DFT results

Crystal  Symmetry  experiment  Method  Remark  Mass per unit volume [g/cm³]
In2CrZr2S6  C2/m  -  r2SCAN meta-GGA  -  4.17
LaZrGe  #139  -  r2SCAN meta-GGA  -  6.44
V$_5$Sn  #65  -  r2SCAN meta-GGA  -  7.06
BaInTaO$_5$  #15  -  r2SCAN meta-GGA  elastically unstable  6.80
MgRu$_5$Si$_4$  #123  -  r2SCAN meta-GGA  -  8.30
Ca2AgGa4Al3  P-4m2  -  r2SCAN meta-GGA  -  4.53
δ-Mg(BH$_4$)$_2$  -  density 0.987 g/cm³ (δ)  r2SCAN meta-GGA  -  0.95
MgAg$_6$  #166  -  r2SCAN meta-GGA  elastically unstable  9.11
HfFe$_4$P$_2$  #136  -  r2SCAN meta-GGA  -  8.70
Y$_2$Cu$_3$Sn$_6$  #107  -  r2SCAN meta-GGA  -  7.28
La$_3$CoGa$_2$  #15  -  r2SCAN meta-GGA  -  6.52
Sr4Fe2WMoO12  P-1  -  r²SCAN+U  -  6.23
LaRhAu2  C2/c  -  r2SCAN meta-GGA  elastically unstable  12.5
Ag4Zn5Ga  P4/mmm  -  r2SCAN meta-GGA  -  8.77
PbSO4  Pnma  density 6.4 g/cm³ (anglesite, from specific gravity)  r2SCAN meta-GGA  -  5.75
LuPb2  I4/mmm  -  r2SCAN meta-GGA  elastically unstable  11.7